First-principles data

low-density a-InGaZnO$_4$ (ρ = 4.75 g/cm³), O atom (neighbours Ga at 1.89 Å (which has 5 O), Zn at 1.97 Å (4 O), In at 2.04 Å (5 O)), defect-free, quenched sample 7, 1 eV broadening, energy scale calibrated to ZnO's measured peak
functional: LAK with a full core hole on r²SCAN geometries
remark: such values missed their lab check; a learned potential made the glass
O K-edge onset energy (σ = 0.25 Mb): 531.52 eV
centre of gravity of the oxygen K-edge X-ray absorption spectrum over 528–548 eV: 538.91 eV
O K-edge NEXAFS peak position (1st of 5): 533.2 eV
O K-edge absorption peak energy (2nd of 5 peaks): 534.8 eV
O K-edge XANES peak position (peak 3 of 5): 539.2 eV
X-ray absorption peak energy E$_p$ (O K edge, 4th of 5 peaks): 542.4 eV